formula  space group  case  theory  result
TaNbN2  Cm  -  r2SCAN  lattice parameter a 7.700 Å; b-axis lattice constant 2.946 Å; unit-cell parameter c 7.701 Å
M'-yttrium tantalate  -  Ti$_\text{Ta}$, 1 in 4  PBE  lattice parameter a 5.117 Å; b-axis lattice constant 5.485 Å; unit-cell parameter c 5.356 Å; mean dopant–neighbour distance over the 6 closest atoms 2.052 Å; atomic volume change ΔΩ/Ω$_{0}$ -1.151 %